Calculated properties

Formula  Symmetry  Case  Functional  Remark  Result  experiment
HfMoN2  Pnnm  -  PET-MAD-S 1.6 (machine-learned potential)  -  softest optical mode frequency at q = 0 (negative if unstable) 69.16 cm^-1  -
LaRuCuB2  I-4m2  -  hybrid DFT (HSE06)  -  softest optical mode frequency at q = 0 (negative if unstable) 94.07 cm^-1  -
Ba2ScAuO4  P4/mmm  -  DFT-LDA  -  softest optical mode frequency at q = 0 (negative if unstable) 71.16 cm^-1; orientationally averaged electronic relative permittivity εr,∞ 5.037; long-wavelength refractive index n∞ averaged over polarisation directions 2.244; birefringence Δn (ne − no) 0.159  -
Na2PbGeBr6  R3  at 3 GPa  DFT (PBEsol)  -  softest optical mode frequency at q = 0 (negative if unstable) 35.61 cm^-1; orientationally averaged electronic relative permittivity εr,∞ 5.163; long-wavelength refractive index n∞ averaged over polarisation directions 2.272  -
galena (lead sulfide)  Fm-3m  +3% uniaxial strain along [110], other dimensions held  DFT-LDA  -  softest optical mode frequency at q = 0 (negative if unstable) 49.96 cm^-1  -
PbCrF6  R-3  on the lattice of CaCrF6  SevenNet-0 (machine-learned potential)  -  softest optical mode frequency at q = 0 (negative if unstable) 70.68 cm^-1  -
tetragonal BaTiO3  P4mm  -  SOGGA  -  softest optical mode frequency at q = 0 (negative if unstable) -106.1 cm^-1; orientationally averaged electronic relative permittivity εr,∞ 6.398; long-wavelength refractive index n∞ averaged over polarisation directions 2.529; birefringence Δn (ne − no) -0.114  electronic permittivity = 5.8 (from n squared), refractive index = 2.39 (single crystal, wavelength not explicitly stated), size of the birefringence = 0.07 (single crystal)
CsPbIrH6  P3m1  on the lattice of RbPbIrH6  DFT-LDA  -  softest optical mode frequency at q = 0 (negative if unstable) 25.16 cm^-1; orientationally averaged electronic relative permittivity εr,∞ 6.182; long-wavelength refractive index n∞ averaged over polarisation directions 2.486; birefringence Δn (ne − no) -0.470  -
ZrPtAl  P-62m  -  SevenNet-0 (machine-learned potential)  -  softest optical mode frequency at q = 0 (negative if unstable) 49.58 cm^-1  -
ordered Cd0.75Zn0.25Se  R3m  at 2 GPa  DFT (PBEsol)  -  softest optical mode frequency at q = 0 (negative if unstable) 24.91 cm^-1  -
Ba2TiSnO6  C2/m  on the lattice of Ba2PbSnO6  DFT (PBEsol)  doubtful: two programs disagree under PBEsol  softest optical mode frequency at q = 0 (negative if unstable) 15.51 cm^-1  -
GaIn2AlN4  Cmmm  -  DFT (r2SCAN)  -  softest optical mode frequency at q = 0 (negative if unstable) -180.9 cm^-1  -
FrCs3I4  Cmmm  -  DFT (r2SCAN)  -  softest optical mode frequency at q = 0 (negative if unstable) 18.02 cm^-1; orientationally averaged electronic relative permittivity εr,∞ 2.639; long-wavelength refractive index n∞ averaged over polarisation directions 1.625  -
Nb2MoRu4Ag  P4/mmm  -  DFT (PBEsol)  -  softest optical mode frequency at q = 0 (negative if unstable) 111.8 cm^-1  -
Ru3As2  P-3m1  -  optB88-vdW  -  softest optical mode frequency at q = 0 (negative if unstable) 115.0 cm^-1  -
ordered Rb1.5K0.5Se  P-4m2  -  PET-OMat-S (machine-learned potential)  -  softest optical mode frequency at q = 0 (negative if unstable) 46.24 cm^-1; lattice thermal conductivity at 300 K, averaged over x, y and z 1.057 W/m·K; phonon thermal conductivity κph in the plane normal to c at 300 K 1.092 W/m·K; c-axis lattice thermal conductivity at 300 K 0.986 W/m·K; average κL at 300 K (isotopically pure) 1.059 W/m·K  -
AgPO3  C2/m  -  PET-OMAD-S (machine-learned potential)  -  softest optical mode frequency at q = 0 (negative if unstable) 77.37 cm^-1  -
Sc2AlN3  P-3m1  -  DFT (PBEsol)  -  softest optical mode frequency at q = 0 (negative if unstable) 187.1 cm^-1; lattice thermal conductivity at 300 K, averaged over x, y and z 24.60 W/m·K; phonon thermal conductivity κph in the plane normal to c at 300 K 25.10 W/m·K; c-axis lattice thermal conductivity at 300 K 23.58 W/m·K; average κL at 300 K (isotopically pure) 24.60 W/m·K  -
Mg2C  Fm-3m  +0.75% biaxial strain in the (110) plane  DFT-LDA  -  softest optical mode frequency at q = 0 (negative if unstable) 372.2 cm^-1; orientationally averaged electronic relative permittivity εr,∞ 8.507; long-wavelength refractive index n∞ averaged over polarisation directions 2.917  -
Li3IrO4  Cmmm  -  SevenNet-l3i5 (machine-learned potential)  not the ground state  softest optical mode frequency at q = 0 (negative if unstable) 98.07 cm^-1  -
SrNiMn2  R3m  -  DFT (PBEsol)  not the ground state  softest optical mode frequency at q = 0 (negative if unstable) 77.12 cm^-1  -
NaSr2LaSe4  P2/m  -1.5% biaxial strain in the (001) plane  DFT (r2SCAN)  -  softest optical mode frequency at q = 0 (negative if unstable) 65.16 cm^-1; orientationally averaged electronic relative permittivity εr,∞ 5.154; long-wavelength refractive index n∞ averaged over polarisation directions 2.270  -
TaSi2C3  Imm2  -  DFT (PBEsol)  -  softest optical mode frequency at q = 0 (negative if unstable) 154.2 cm^-1  -
LiNaHgF6  P312  -  DFT (r2SCAN)  -  softest optical mode frequency at q = 0 (negative if unstable) -178.1 cm^-1  -
LuCoF6  R-3  -  DFT (PBEsol)  -  softest optical mode frequency at q = 0 (negative if unstable) 63.82 cm^-1  -
FeV2S6  C2/m  -  r2SCAN+D3(BJ)  -  softest optical mode frequency at q = 0 (negative if unstable) -148.1 cm^-1  -
Cd2GeSiAs4  I-4  -  DFT (r2SCAN)  -  softest optical mode frequency at q = 0 (negative if unstable) 48.77 cm^-1  -
tetragonal hafnium oxide  -  -  DFT-LDA  -  softest optical mode frequency at q = 0 (negative if unstable) 103.2 cm^-1  -
Cu2GeS2Te  Imm2  +1% uniaxial strain along [010]  SevenNet-l3i5 (machine-learned potential)  -  softest optical mode frequency at q = 0 (negative if unstable) 64.53 cm^-1  -
BaAs2B2O7  R32  -  DFT (PBEsol)  -  softest optical mode frequency at q = 0 (negative if unstable) 76.00 cm^-1; orientationally averaged electronic relative permittivity εr,∞ 3.688; long-wavelength refractive index n∞ averaged over polarisation directions 1.920; birefringence Δn (ne − no) -0.136  -
ordered W0.25Mo0.75S2  P-6m2  -  DFT-LDA  -  softest optical mode frequency at q = 0 (negative if unstable) 30.77 cm^-1  -
Cs2KAlCl6  Fm-3m  -  r2SCAN+D3(BJ)  -  softest optical mode frequency at q = 0 (negative if unstable) 34.33 cm^-1; orientationally averaged electronic relative permittivity εr,∞ 2.628; long-wavelength refractive index n∞ averaged over polarisation directions 1.621; birefringence Δn (ne − no) 0.000  -